DFT results

Formula, Space group, System, observed, Method, Remark, Result
gallium orthoborate, "C2/c, #15", -, -, DFT (r2SCAN), -, net spin moment 0.00 μB per atom
RhBi2 intermetallic, "P21/c, #14", (0 1 0) face, -, DFT (r2SCAN), -, work function 4.30 eV
beryllium tungstate, "I-4, #82", -, -, r2SCAN+rVV10, -, formation enthalpy -2.47 eV/atom
scandium titanium nitride ScTi2N3, "C2/m, #12", -, -, DFT (r2SCAN), -, shear modulus 192 GPa; elastic modulus (E) 464 GPa
barium scandium aluminum oxide Ba7Sc6Al2O19, "P63/mmc, #194", -, -, DFT (r2SCAN), -, computed band gap Eg 2.85 eV
zinc diiodide, "I41/acd, #142", -, "density = 4.74 g/cm³ (298 K), cohesive energy = 1.83 eV per atom", r2SCAN+rVV10, -, volumetric mass density 4.85 g cm⁻³; E_hull (compound itself excluded from the hull) -168 meV/atom; atomisation energy per atom 2.20 eV/atom
magnesium zirconium nitride MgZrN2, "Fd-3m, #227", -, -, DFT (r2SCAN), -, compression modulus 190 GPa
lanthanum neodymium oxide La4Nd2O9, "C2/m, #12", -, -, hybrid DFT (HSE06), 4f levels left out, computed lowest direct bandgap 5.13 eV
SnIr2TaZrSb, "P-4m2, #115", (1 0 0) face, -, DFT (r2SCAN), may be polar, surface energy 2.05 J/m²
SrLuGa3S7, P31c, -, -, r2SCAN+rVV10, -, volumetric mass density 4.19 g cm⁻³; E_hull (compound itself excluded from the hull) 86 meV/atom; atomisation energy per atom 4.48 eV/atom
ZnAg2SiO4, "Pc, #7", -, -, DFT (r2SCAN), -, O vacancy formation energy E_vac at the surface 3.37 eV
calcium platinum silicide Ca2PtSi3, "Fmmm, #69", -, -, DFT (r2SCAN), -, average formation energy E_f for a vacancy set 2.01 eV
molybdenum antimonide MoSb3, "Cmce, #64", -, -, r2SCAN+D4, -, mean atomic volume 22.9 Å^3/atom
In6Sc9NaK2Se18, "Cmcm, #63", -, -, hybrid DFT (HSE06), -, computed fundamental gap including spin–orbit effects 1.05 eV
palladium scandium telluride PdSc2Te2, "P-3m1, #164", -, -, r2SCAN+rVV10, -, net spin moment 0.00 μB per atom
Ba2(O2)2·H2O, "Fmm2, #42", -, -, DFT (r2SCAN), -, compression modulus 45 GPa
Pt8Pb, R-3m, -, -, DFT (r2SCAN), -, net spin moment 0.00 μB per atom
silver bismuth disulfide, "R-3m, #166", (0001) face, -, r2SCAN+rVV10, -, surface energy 0.15 J/m²
VPt3 intermetallic, "Pm-3m, #221", (1 1 1) face, -, RPBE, -, DFT-RPBE OH adsorption energy -0.50 eV
Li3In3SiTe4Se4, P-4, -, -, "the study of doping limits (r2SCAN+rVV10, against HSE06's band edges)", -, "n-type doping limit below the conduction band minimum 1.09 eV; p-type Fermi-level pinning energy above the valence-band maximum 1.00 eV; min(n-type doping limit below CBM, p-type doping limit above VBM) 1.00 eV"
iron titanium molybdenum sulfide FeTiMo15S31, "P1, #1", -, -, DFT (r2SCAN), -, shear modulus 28 GPa; elastic modulus (E) 70 GPa
HfMgSr3Si3O12, "Ia-3, #206", -, -, DFT (r2SCAN), -, computed band gap Eg 4.17 eV
La4Au9Ga24 intermetallic, "C2/m, #12", -, -, DFT (PBEsol), -, compression modulus 90 GPa
nickel palladium silicide NiPdSi2, "P21/m, #11", "(1 1 0) face, NM calculation", -, DFT (r2SCAN), -, surface energy 1.50 J/m²